We ran transition-state theory on optB88-vdW//r²SCAN+rVV10 on the reaction SiMe3(NHSiMe3) → SiMe3* + NHSiMe3* (SiMe3(NHSiMe3) = hexamethyldisilazane) on bare Ru(0001) surface (surface cell area 1.01 nm², p = 10 Pa) (remark: r2SCAN+rVV10 missed its lab check on sticking probabilities; from a constrained structure, not a true saddle; with estimated vibrations) and found that its log10 of the forward rate constant from the adsorbed state (s⁻¹) at 250 °C is 6.2.
We ran transition-state theory on optB88-vdW//r²SCAN+rVV10 on the reaction O-[C4H12NSi]* + HfCpCl3 → O-Hf(C5H5)Cl2* + [C4H12NSi]Cl (HfCpCl3 = trichloro(cyclopentadienyl)hafnium) at a full inhibitor layer of bis(dimethylamino)dimethylsilane (bound by SiMe2(NMe2)2 + H* → SiC4H12N* + C2H7N; 2.1 per nm²) on amorphous SiO2 surface with an OH density of 4.1 nm⁻² (surface cell area 1.45 nm², p = 10 Pa) (remark: not checked against measurements; one patch of a glass that a learned potential made; the slab has a lower form; with estimated vibrations) and found that its log10 of the forward rate constant from the adsorbed state (s⁻¹) at 250 °C is -11.4.